First-principles data

ωB97M-V//r2SCAN+rVV10 predicts that EtOH adsorbed on hydroxylated monoclinic HfO2(-111), with 2.3 terminal OH and 2.3 bridging OH per nm² (not dissociated, surface concentration 0.76E14 cm-2) (remark: not checked against measurements) has an energy of adsorption, negative when adsorption is favorable of -1.51 eV. HSE06-D3//r2SCAN+rVV10 gives acetic acid adsorbed on fluorinated bixbyite Y2O3(111), with 3.1 bridging F per nm² (not dissociated, surface concentration 0.52E14 cm-2) (remark: not checked against measurements; at best metastable, as a reacted form is lower in r2SCAN+rVV10) an energy of adsorption, negative when adsorption is favorable of -1.47 eV. r2SCAN+rVV10 gives tBuCOOH adsorbed on bare Cu2O(111) (coverage 0.81 per nm², intact) an energy of adsorption, negative when adsorption is favorable of -1.76 eV. HSE06-D3//r2SCAN+rVV10 predicts that H2O adsorbed on fluorinated bixbyite In2O3(111), with 3.4 bridging F per nm² (coverage 0.56 per nm², intact) (remark: not checked against measurements) has an energy of adsorption, negative when adsorption is favorable of -1.15 eV. r2SCAN+rVV10//rev-vdW-DF2 predicts that SiI3CH2CHCH2 adsorbed on Ni/Si-terminated NiSi(111) (remark: the same calculation in rev-vdW-DF2 missed its lab check) has an Ead (negative = bound) of -2.14 eV and a formation energy w.r.t. CH4(g) + SiH4(g) + HI(g) + H2(g) of -1.07 eV. rev-vdW-DF2 predicts that CH3CH2CH3 adsorbed on N-terminated ε-TaN(10-11) (remark: this method missed its lab check) has an Ead (negative = bound) of -0.69 eV and a formation energy referenced to gas-phase CH4 and H2 of 0.65 eV. HSE06-D3//r2SCAN+rVV10 predicts that HF on GaAs(100)(2×2) terminated by As dimers carrying one H per dimer (not dissociated, surface concentration 0.78E14 cm-2) (remark: not checked against measurements) has an energy of adsorption, negative when adsorption is favorable of -0.28 eV. RPBE//rev-vdW-DF2 gives CH3OH adsorbed on Si-terminated NbSi2(10-12) (remark: the same calculation in rev-vdW-DF2 missed its lab check) an Ead (negative = bound) of -0.07 eV and an E_form (ref. CH4(g), H2O(g), H2(g)) of 1.21 eV. HSE06-D3//r2SCAN+rVV10 predicts that a freestanding MoSe2 monolayer with adsorbed SiH4 (not dissociated, surface concentration 0.66E14 cm-2) (remark: not checked against measurements) has an energy of adsorption, negative when adsorption is favorable of -0.31 eV. ωB97M-V//r2SCAN+rVV10 predicts that NF3 on fluorinated α-Al2O3(0001), bridging F density 15.3 × 10¹⁴ cm⁻² (not dissociated, surface concentration 0.73E14 cm-2) (remark: not checked against measurements) has an energy of adsorption, negative when adsorption is favorable of -0.16 eV. r2SCAN+rVV10 predicts that SiH2I2 adsorbed on Si(100)-(2×1), with one H on each dimer atom (coverage 0.85 per nm², intact) (remark: not checked against measurements) has an energy of adsorption, negative when adsorption is favorable of -0.37 eV. RPBE//rev-vdW-DF2 predicts that cyclo[CH(SiCl3)CHCHCHCH] adsorbed on Si-terminated ZrSi2(021) (axes c < a < b) (remark: the same calculation in rev-vdW-DF2 missed its lab check) has an Ead (negative = bound) of 0.01 eV and a formation energy w.r.t. HCl(g) + SiH4(g) + CH4(g) + H2(g) of 4.52 eV.